Simulation summary

| Formula | Case | Functional | Remark | ε_vert(0 → +1) − E_VBM of 4H-SiC [eV] | Lattice relaxation energy following the vertical 0 → +1 transition [eV] | Total mass-weighted displacement, +1/0 [amu^½ Å] |
|---|---|---|---|---|---|---|
| Si vacancy near the interface of nitrided SiO2 on the polar faces of 4H-SiC | 3.2 Å into the 4H-SiC from interface 1, the Si face, (0001), of 4H-SiC against nitrided SiO2, at a site bonded to 4 C | HSE | one site in one model; the defect moves or rebonds away from this site; its rebonding leaves an atom further out short of a bond; a broken-symmetry spin state; this method missed its lab check | 1.37 | 0.43 | 1.3 |